{"formula": "tetragonal Y2H3", "sg": "No. 132", "xc": "DFT-r2SCAN", "total magnetic moment per atom [μB/atom]": 0.00}
{"formula": "triclinic K3Na3(NO2)Br5", "sg": "No. 1", "xc": "DFT-r2SCAN", "total magnetic moment per atom [μB/atom]": 0.00}